DD-r2SCANH with spin-orbit coupling predicts that trigonal Be3TeSe2 in P3m1 has a calculated band gap of 2.57 eV.
HSE06 gives triclinic Mg17RuMo6O36 (magnesium ruthenium molybdenum oxide) in P1 a calculated band gap of 1.72 eV.
HSE06 predicts that monoclinic Ag3BeAlSi4O12 in Cc has a calculated band gap of 3.50 eV.
HSE06 gives orthorhombic BaSr2Al2N4 (barium strontium aluminum nitride) in Pnna a calculated band gap of 2.60 eV.
HSE06 gives orthorhombic LiCdInI4 (lithium cadmium indium iodide) in Pnma a calculated band gap of 2.68 eV.
HSE06 gives monoclinic Bi15CuTi15MoO56 in C2 a calculated band gap of 1.33 eV.
HSE06 gives orthorhombic Li-Ra-Bi compound Li4Ra3Bi4 in Immm a calculated band gap of 0.00 eV.
r2SCAN gives orthorhombic Ca-Cu-Al compound Ca2Cu2Al in Immm a calculated band gap of 0.00 eV.
r2SCAN+rVV10 predicts that rhombohedral Pb2MgTeO6 in R-3 has a calculated band gap of 3.27 eV.
HSE06 gives rhombohedral K2Ba5F12 (potassium barium fluoride) in R-3m a calculated band gap of 7.37 eV.
HSEsol predicts that InVO4 in Cmcm has a calculated band gap of 4.88 eV.
HSE06 gives orthorhombic Li17MnN6 (lithium manganese nitride) in Immm a calculated band gap of 0.73 eV.